HSE06 (partly with r²SCAN force constants) + T-matrix and Boltzmann transport gives indium-site vanadium in rhombohedral ZnInGaO<sub>4</sub> (indium gallium zinc oxide) in R3m, rhombohedral (ordered model, q = +2, n<sub>def</sub> = 1×10²⁰ cm⁻³, without phonon-carrier scattering) (remark: the same calculation in r2SCAN missed its lab check on dopants that give free carriers; the defect's scattering is probably a little low; the change in the bonds probably reaches beyond the atoms calculated; the real, disordered material conducts heat much less well) a mean phonon relaxation rate due to defect scattering at 1 THz of 1.3 ns⁻¹ and a mean phonon relaxation rate due to defect scattering at 1.5 THz of 7.8 ns⁻¹. HSE06 (partly with r²SCAN force constants) + T-matrix and Boltzmann transport gives zinc-site cerium (Ce<sub>Zn</sub>) in B4 zinc oxide (defect charge +2, concentration 1e20 cm⁻³, carrier-phonon scattering not included) (remark: the same calculation in r2SCAN missed its lab check on dopants that give free carriers; the defect's scattering is probably a little low) a mean phonon relaxation rate due to defect scattering at 1.5 THz of 130 ns⁻¹, a mean phonon relaxation rate due to defect scattering at 2 THz of 140 ns⁻¹, a mean phonon relaxation rate due to defect scattering at 3 THz of 74 ns⁻¹ and a mean phonon relaxation rate due to defect scattering at 4 THz of 70 ns⁻¹. PBEsol (partly with r²SCAN force constants) + T-matrix and Boltzmann transport gives the titanium interstitial (Ti<sub>i</sub>) in zinc-blende boron phosphide (defect charge +1, spin moment 3 μ<sub>B</sub>, concentration 1·10²⁰ cm⁻³, neglecting scattering by free electrons and holes) (remark: the same calculation in r2SCAN missed its lab check on dopants that give free carriers; leaves out scattering by the defect's spin or reorientation) a mean phonon relaxation rate due to defect scattering at 1.5 THz of 0.13 ns⁻¹, a mean phonon relaxation rate due to defect scattering at 2 THz of 0.43 ns⁻¹, a mean phonon relaxation rate due to defect scattering at 3 THz of 2.4 ns⁻¹, a mean phonon relaxation rate due to defect scattering at 4 THz of 8.7 ns⁻¹, a mean phonon relaxation rate due to defect scattering at 6 THz of 70 ns⁻¹ and a mean phonon relaxation rate due to defect scattering at 8 THz of 180 ns⁻¹. r²SCAN + T-matrix and Boltzmann transport gives carbon-site gold (Au<sub>C</sub>) in 3C-silicon carbide (net charge +2, 1 unpaired e⁻, 1E20 defects/cc, free-carrier scattering omitted) (remark: this method missed its lab check on dopants that give free carriers; the defect's scattering is probably a little low; leaves out scattering by the defect's spin or reorientation; rough, as its electronic state depends on the k-points; its structure depends on the supercell's size) a mean phonon relaxation rate due to defect scattering at 2 THz of 19 ns⁻¹, a mean phonon relaxation rate due to defect scattering at 3 THz of 130 ns⁻¹, a mean phonon relaxation rate due to defect scattering at 4 THz of 28 ns⁻¹, a mean phonon relaxation rate due to defect scattering at 6 THz of 53 ns⁻¹, a mean phonon relaxation rate due to defect scattering at 8 THz of 150 ns⁻¹ and a mean phonon relaxation rate due to defect scattering at 12 THz of 130 ns⁻¹. PBEsol (partly with r²SCAN force constants) + T-matrix and Boltzmann transport gives indium-site chromium (Cr<sub>In</sub>) in zinc-blende indium arsenide (defect charge +1, spin moment 2 μ<sub>B</sub>, concentration 1·10²⁰ cm⁻³, neglecting scattering by free electrons and holes) (remark: the same calculation in r2SCAN missed its lab check on dopants that give free carriers; the defect's scattering is probably a little low; leaves out scattering by the defect's spin or reorientation; the host's gap nearly or wholly closes in this functional; sensitive to a small gap between the defect's levels) a mean phonon relaxation rate due to defect scattering at 0.5 THz of 0.17 ns⁻¹, a mean phonon relaxation rate due to defect scattering at 1 THz of 5.4 ns⁻¹, a mean phonon relaxation rate due to defect scattering at 1.5 THz of 41 ns⁻¹ and a mean phonon relaxation rate due to defect scattering at 2 THz of 67 ns⁻¹.